Calculated properties

| Formula | Case | Theory | Work function φ [eV] |
|---|---|---|---|
| SrTl$_3$ | slab cut parallel to the (111) plane, thickness ≈ 8 Å, Ba substituted for the outermost Sr | GGA-PBEsol | 2.88 |